Formula; Space group; Functional; Mean atomic volume [Å³/atom]
MgHfIrZn; #216; rVV10; 17.1